Computed values

## PtNi3Co4B4 in Amm2, no. 38
PET-OMat-S (machine-learned potential) results
compression modulus: 249 GPa